Al₃P₂As (space group #156)
functional: DFT-LDA
mh* (harmonic average over directions): 0.307 m_e
Voigt–Reuss–Hill shear modulus: 44.88 GPa
VRH Young's modulus: 114.4 GPa
elastic modulus C11: 153.3 GPa
elastic modulus C12: 54.92 GPa

BaSrTiZrO₆ (space group #216), -2.4% (001) biaxial strain
functional: r2SCAN meta-GGA
remark: doubtful
mh* (harmonic average over directions): 1.198 m_e

Sn₂OF₂ (space group #12)
functional: rev-vdW-DF2
remark: doubtful: the k-points may have missed a band edge, or a crossing of bands
mh* (harmonic average over directions): 0.775 m_e

GeSi₄C₅ (space group #82)
functional: DFT (PBE)
mh* (harmonic average over directions): 0.471 m_e